Calculated properties

Formula  Space group  System  Functional  Remark  Result
low-cristobalite SiO₂(101) carrying 4.9 single (Q³) SiOH groups per 100 Å²  -  reaction O-Si(SiCl3)Cl(OH)* + H2O → O-Si(SiCl3)(OH)2* + HCl (co-reactant's ligand exchange; following O-H* + Si2Cl6 → O-Si(SiCl3)Cl2* + HCl and then O-Si(SiCl3)Cl2* + H2O → O-Si(SiCl3)Cl(OH)* + HCl; the grafted Si is bonded to one O of the surface; SiCl3 = trichlorosilyl), 1.63 nm² cell  HSE06-D3(BJ)//r2SCAN+rVV10 with a ωB97M-V cluster correction  not checked against measurements  ΔE_ads of the pre-reaction complex (negative when bound) -0.76 eV; reaction energy from separated reactants to separated products -0.08 eV; pre-desorption reaction energy E_rxn (vs. separated reactants) -0.36 eV; ΔE for desorption of the volatile product 0.28 eV
F_O defect in a-In-Ga-Zn-O with a cation ratio of In:Ga:Zn = 5:1:3  -  at an O site originally bonded to Zn at 1.99 Å, In at 2.08 Å, Zn at 2.12 Å, In at 2.19 Å, Fermi level at the conduction band minimum, against ½F2 and ½O2  DFT-HSE06  a learned potential made the glass; not checked against measurements; one site in one model; may include the glass's own relaxation  E_f (q = +1) -1.21 eV
reaction Al(C2H5)(dmap)* → Al(dmap)* + C2H5* on Al/Cu-terminated θ-CuAl2(101)  -  dmap: 1-dimethylamino-2-propoxide  optB88-vdW//rev-vdW-DF2  the same calculation in rev-vdW-DF2 missed its lab check  E_a from the adsorbed reactant 1.00 eV
wet chemical oxidation of the Zn-Te bond in ZnTe (cluster model Zn(OH)(H₂O)₂-TeH) by aqueous H₂O₂  -  3 further explicit waters, etchant at 1 mol/L, multistep oxidation  LC-ωPBE-D3(BJ)/SMD//B3LYP-D4  this method missed its lab check; the metal has fewer neighbors than in many solids, so may react far more easily than its film; the metal may hold too few waters; ωB97M-V's barriers on metals are below measured ones  ΔG‡ at 25 °C (maximum rise in G from the reactants or any prior minimum) 120.9 kJ/mol; log₁₀(k_TST/s⁻¹) per bond (25 °C, [etchant] = 1 M) -8.4
hydroxylated wurtzite ZnO(0001) surface with 5.6 OH per nm² in bridge sites  -  O atom (bonded to O and 2 Zn of the surface) of adsorbed atomic O, coverage 0.92 per nm²  PBEsol ΔSCF on r2SCAN+rVV10 geometries  not checked against measurements; the slab has an unscreened polarization field; a bond of the surface opens; less sure, as electrons probably drifted into a level that the hole pulls down  E_B(O 1s) − E_B(O 1s of O bonded to 2 H in gas-phase H₂O) -5.03 eV
amorphous indium zinc oxide with an atomic In:Zn ratio of 1:1  -  O atom (bonded to 2 In and 2 Zn; 3.30 Å from the defect) at an O vacancy with one H 4.1 Å away (charge -1; as H on metal; the missing O was bonded to 2 In and 2 Zn; the metals nearest to the vacant site are Zn at 1.6 Å, In at 1.8 Å, In at 2.5 Å, In at 3.1 Å and Zn at 3.3 Å)  DFT-r2SCAN  not checked against measurements; a learned potential made the glass; metals trap two of the electrons, and in HSE06 such forms are almost never as stable as charge +1; without the cell's charged background, about 0.2 eV higher per unit of positive charge; with the core hole its sign may differ  O 1s binding energy shift in the initial-state approximation, relative to the O mean in the pristine film -0.09 eV; ΔE_B(O 1s, initial state) with respect to the same site in the defect-free cell 0.12 eV
[Y(C₄H₄O₆)(H₂O)₅]⁺ + H₂O ⇌ [Y(C₄H₃O₆)(H₂O)₆] + H⁺ (aq)  -  ligand, in any protonation state: L-tartrate  ωB97M-V/C-PCM//B3LYP-D4 with no outer waters and a literature proton hydration energy  the same calculation in ωB97M-V/SMD missed its lab check  −log K_a at 25 °C 6.5
CH₃CH₂I(ads) → CH₂CH₂I(ads) + H(ads) on Ru(0001) at a CH₂CHCH₂ precoverage of 2.9 nm⁻²  -  1.02 nm² cell  harmonic transition-state theory on RPBE//rev-vdW-DF2  an adsorbed state may be short-lived  base-10 logarithm of the per-site reverse rate constant in s⁻¹ at 300 °C and unit coverages 10.7
Mo diffusion along the symmetrical [11̄0] tilt boundary (Σ = 3, (112) boundary plane) in face-centred cubic Rh  -  -  RPBE  the same calculation in r2SCAN missed its lab check  segregation energy from the energetically most favorable site in bulk rhodium (negative if exothermic) -0.06 eV
In-Ga-Zn oxide (amorphous, 3:2:1 metal atomic ratio)  -  O atom (bonded to 3 In and 1 Zn; 1.65 Å from the defect) at interstitial H (charge +1; as a hydroxyl; nearest metals Ga at 2.4 Å, Zn at 2.4 Å, Zn at 2.6 Å, In at 2.6 Å and In at 2.7 Å)  HSE06 on r2SCAN geometries  such values missed their lab check; a learned potential made the glass  NQCC C_Q for ¹⁷O 4.82 MHz
monoclinic ZrO2  P21/c  Sr on Zr's site next to interstitial F, charge -3, atom: F with 3 Zr at 2.23 to 2.80 Å, 8 O at 2.39 to 2.85 Å and 1 Sr at 2.49 Å, part of the defect  HSE06 ΔSCF on r2SCAN geometries  such values missed their lab check, which had only other elements  F 1s core-level binding energy shift relative to substitutional F on the O site in charge state +1 -2.27 eV
hafnium zirconate (HfZrO₄)  Pc  complex of tantalum substituting for hafnium and lanthanum substituting for hafnium, polar orthorhombic phase, Hf and Zr in alternate (001) planes, charge +1, spin 1/2, about C1 symmetry  DFT-HSE06  a lower, rearranged state exists  summed spin population Σρ(Hf) -0.02 electrons; summed spin population Σρ(La) 0.03 electrons; summed spin population Σρ(O) 0.99 electrons; summed spin population Σρ(Ta) 0.00 electrons; summed spin population Σρ(Zr) -0.01 electrons
clean InP (110) facet  -  reaction CBr4(g) → CBr3* + Br* (dissociative adsorption; CBr3 goes to the P atom and Br to the In atom) at two bonded surface atoms (bare In and bare P), 1.47 nm² cell  rev-vdW-DF2//r2SCAN+rVV10  not checked against measurements  adsorption energy of the reactant before it reacts (negative values mean binding) -0.66 eV; overall reaction energy, from the separated reactants to the product -2.42 eV
gaseous GeH2(SMe2)  -  name: (dimethyl sulfide)dihydridogermanium  G0W0@ωB97X-D3(BJ)//ωB97X-D3(BJ)  -  negative of the energy of occupied level 1 relative to vacuum, counted from the highest, degenerate levels grouped 7.9 eV; negative of the energy of occupied level 2 relative to vacuum, counted from the highest, degenerate levels grouped 10.2 eV; negative of the energy of occupied level 3 relative to vacuum, counted from the highest, degenerate levels grouped 10.5 eV; negative of the energy of occupied level 4 relative to vacuum, counted from the highest, degenerate levels grouped 12.5 eV; negative of the energy of occupied level 5 relative to vacuum, counted from the highest, degenerate levels grouped 13.7 eV; negative of the energy of occupied level 6 relative to vacuum, counted from the highest, degenerate levels grouped 15.2 eV
gas-phase dissociative ionization e⁻ + Co(NH2)(cod) → Co(NH2)⁺ + cod + 2 e⁻  -  cod: 1,5-cyclooctadiene  PBE0-D3(BJ)//ωB97X-D3(BJ)  not checked against measurements  0 K thermochemical threshold energy 9.26 eV
clean Si₀.₅Ge₀.₅(100)-p(2×2) with buckled dimers  -  intact adsorbed EtOH, coverage 0.82 per nm²  r2SCAN on r2SCAN+rVV10 geometries  one random arrangement of the alloy  adsorbate-induced VL shift vs. the surface before adsorption -0.75 eV
antipolar orthorhombic (Pbca) HfO2 with La on 12.5% of the cation sites and compensating vacancies on 3.12% of the O sites, with the dopants clustered on neighbouring sites  -  stress-free, Hf28La4O62 cell  DFT-r2SCAN  not checked against measurements  theoretical bandgap energy (counting any defect levels) 4.35 eV
gallium(III) arsenide (GaAs)  -  complex of nitrogen substituting for arsenic and antisite arsenic on the gallium sublattice, in its lowest form at each charge  DFT-HSE06  -  ΔE_f (q = 0) at a hydrostatic volume change ΔV/V_0 = -1.5% -126 meV; ΔE_f (q = 0) at a hydrostatic volume change ΔV/V_0 = +1.5% 119 meV; E_f(ε) − E_f(0) for charge state q = 0, biaxial strain ε = -2% in the (001) plane, most favorable orientation -219 meV; E_f(ε) − E_f(0) for charge state q = 0, biaxial strain ε = +2% in the (001) plane, most favorable orientation 162 meV; E_form(ε = -1%) − E_form(ε = 0), uniaxial σ ∥ [110], q = 0, lowest-energy orientation -113 meV; E_form(ε = +1%) − E_form(ε = 0), uniaxial σ ∥ [110], q = 0, lowest-energy orientation -23 meV
Mo(110)-(2×1)-O surface, 0.5 ML O in threefold hollows  -  band of the symmetric Mo-N stretch of N bonded to two C and two Mo (mixed with the torsion of CH3 bonded to N; motion of the slab's own bonds; one mode per cell) at the reacting site after the step SiMe3(NMe2) → SiMe3* + NMe2*, 1.1 nm² cell  rev-vdW-DF2  the product may have lower forms  mean bond distance of the stretching bonds 2.178 angstrom
CoSi  P213  Cl trapped at a vacancy of Co, Cl next to 5 Si and 2 Co, including the vacancy's formation, Cl taken from Cl2 gas, removed Co referred to the pure element  DFT-r2SCAN  not checked against measurements  solution energy E_sol excluding zero-point energy 6.49 eV; solution energy E_sol including zero-point energy 6.52 eV
elemental silicon (Si)  -  complex of the chromium interstitial and a substitutional gallium impurity, net spin 4 μB at charge +1 and 5 μB at charge 0  HISS  such values missed their lab check  reorganization energy in charge state +1, from the optimized geometry of charge state 0 0.07 eV; dimensionless Huang–Rhys coupling constant S for the defect relaxing in charge state +1 from its charge 0 geometry 3.4; energy of the effective phonon mode at charge +1, 1D configuration coordinate for the +1/0 transition 20 meV; reorganization energy in charge state 0, from the optimized geometry of charge state +1 0.08 eV; dimensionless Huang–Rhys coupling constant S for the defect relaxing in charge state 0 from its charge +1 geometry 3.7; energy of the effective phonon mode at charge 0, 1D configuration coordinate for the +1/0 transition 21 meV
(2×1)-reconstructed Ge(100) surface with each dimer atom capped by a single Br  -  etch step (*Ge)GeBr3 + HCl(g) → *GeH + GeBr3Cl(g) (HCl breaking the last Ge-Ge back bond; once the site has reacted with 2 Br2), 1.28 nm² cell  r2SCAN+rVV10  includes the strain of a crowded layer; other bonds change too; the saddle covers only a later part of the step  Ge-Cl distance at the transition state (a bond that the reaction forms) 2.64 Å; Ge-H distance at the transition state (a bond that the reaction forms) 1.80 Å; scissile Cl–H bond length in the transition structure 1.57 angstrom; TS bond distance of the Ge–Ge bond cleaved in the reaction 5.36 angstrom; lower bound on the wavenumber of the unstable (imaginary) mode at the TS 423 1/cm
parallel-plate capacitor of wurtzite-type Al₀.₆₇Sc₀.₃₃N(0001) with both Pt(111) plates grounded  -  8 cation planes thick, ordered alloy with zigzag chains of the rarer cation, fcc Pt strained to fit the film, abrupt single-domain model, with 1 N removed and 1 O added for each outermost cation at its top interface, polarized away from the top interface  r2SCAN+rVV10  not checked against measurements  out-of-plane polarisation at the film centre normalised to the bulk value 103 %
single V atom adsorbed on Ni(100)  -  -  transition-state theory on RPBE  the same calculation in r2SCAN+rVV10 missed its lab check on barriers; functionals disagree on its spin  k_hop per path along the easiest direction (T = 25 °C) 23 s⁻¹; k_hop per path along the easiest direction (T = 100 °C) 4000 s⁻¹; k_hop per path along the easiest direction (T = 250 °C) 1.5e+06 s⁻¹; k_hop per path along the easiest direction (T = 400 °C) 3.9e+07 s⁻¹
the asymmetric 40.5° grain boundary (5 -14 3)/(-5 -13 6) (Σ23) in fcc Al  -  -  DFT-r2SCAN  -  excess volume per unit area 0.46 angstrom
thermal ALD of NiSi on Ni/Si-terminated NiSi(010) (axes b < a < c) from Ni(tmeda)Cl2, then SiCl4, then H2  -  doses: 10 Pa for 2 s then 100 Pa for 10 s then 100 Pa for 10 s, with 5 s purges, tmeda: tetramethylethylenediamine  a mean-field microkinetic model on rev-vdW-DF2 (worse than guessing on published processes)  this model missed its lab check; growth from the precursor alone may be false; the model has no sink for the precursor's carbon, so any that stays limits growth; saturation is unsure, as dense layers rebuild the surface; no growth of NiSi; that may be false, as this functional puts deposition too far uphill  net Ni gain per ALD cycle at a substrate temperature of 100 °C 0.00 atoms/nm²; net Si gain per ALD cycle at a substrate temperature of 100 °C 0.00 atoms/nm²; net Ni gain per ALD cycle at a substrate temperature of 200 °C 0.13 atoms/nm²; net Si gain per ALD cycle at a substrate temperature of 200 °C 0.0059 atoms/nm²
amorphous In-Ga-Zn oxide (In:Ga:Zn = 10:1:1)  -  In atom (bonded to 4 O; to 5 O without the defect; 2.18 Å from the defect) at an O vacancy (charge 0; the missing O was bonded to 3 In and 1 Ga; nearest metals Ga at 1.5 Å, In at 2.2 Å, In at 2.2 Å, In at 2.8 Å and In at 3.6 Å)  HSE06 on r2SCAN geometries  such values missed their lab check, which had only other elements; a learned potential made the glass; the structure isn't a minimum in HSE06; includes a lasting rearrangement of the glass  C_Q (e²qQ/h) of ¹¹⁵In 217 MHz
alpha-aluminium oxide  R3̄c  complex of fluorine substituting for oxygen and chlorine substituting for oxygen, in its lowest form at each charge  DFT-HSE06  not checked against measurements  relaxation volume for q = -2, E_F at the VBM 28.0 Å^3; ΔV_rel (q = -2, E_F = E_C) 11.6 Å^3; formation energy shift per percent of tensile biaxial (001) strain, q = -2, at E_F = E_V -1004 meV/%; minimum ∂E_form/∂ε over orientations, uniaxial tension along [100] with lateral relaxation, charge state -2, Fermi level at E_v -467 meV/%; upper limit over orientations of the formation energy vs. tensile strain slope, uniaxial stress along [100], charge -2, Fermi energy at the valence band edge -217 meV/%
In-Ga-Zn oxide (amorphous, 1:4:1 metal atomic ratio)  -  O atom (bonded to 3 Ga; 2.85 Å from the defect) (the higher in shift of 2 such) at an O vacancy holding one H (charge +1; as H on metal; the missing O was bonded to 3 Ga; nearest metals Ga at 1.7 Å, Ga at 1.9 Å, Ga at 2.4 Å, Ga at 3.6 Å and Ga at 3.8 Å)  DFT-r2SCAN  not checked against measurements; a learned potential made the glass; without the cell's charged background, about 0.2 eV higher per unit of positive charge; with the core hole its sign may differ  O 1s binding energy shift in the initial-state approximation, relative to the O mean in the pristine film 0.01 eV; ΔE_B(O 1s, initial state) with respect to the same site in the defect-free cell 0.35 eV
layered hexagonal (held flat) BeO with Mg on 8.33% of the cation sites  -  stress-free, one quasi-random Be44Mg4O48 cell  HSE06 on r2SCAN+rVV10 geometries  not checked against measurements  energy relative to the wurtzite phase 249.1 meV per formula unit
(112̄0) 4H-SiC with a nitrided SiO₂ dielectric  -  interstitial H (charge -1; 3.8 Å into the 4H-SiC from the interface; nearest its centre are H at 0.0 Å, Si at 1.8 Å and Si at 1.8 Å) in a stack  PBEsol on HSE06 geometries  atoms' shifts narrowly missed their lab check; one small model of the interface  mean initial-state Si 2p core-electron binding energy shift (ΔCEBE) induced by the defect on 3 atoms lying 1.8 Å from its centre -0.50 eV; Si 2p ΔBE due to the defect (initial state, single atom, r = 1.9 Å from the defect centre) -0.51 eV; initial-state ΔBE(C 1s) due to the defect (avg. of 3 atoms, lower ΔBE of 2 site types 2.2 Å from defect center) -0.62 eV; defect-induced C 1s BE shift without final-state effects (mean of 3 atoms 2.2 Å from the defect center, higher signed value of the 2 site types there) -0.59 eV; mean initial-state Si 2p core-electron binding energy shift (ΔCEBE) induced by the defect on 2 atoms lying 3.5 Å from its centre -0.48 eV; N 1s ΔBE due to the defect (initial state, single atom, r = 3.6 Å from the defect centre) -0.44 eV
palladium cluster (n = 3) on a bare RuAl(110) substrate  -  lowest form found, unreacted with the surface  RPBE  the same calculation in r2SCAN+rVV10 missed its lab check  energy gain per atom on clustering of isolated adatoms (positive if clustering is favourable) 0.02 eV; energy to remove one atom from the cluster as an isolated adatom 0.07 eV; E_b/n relative to isolated gas-phase atoms (positive = bound) 3.28 eV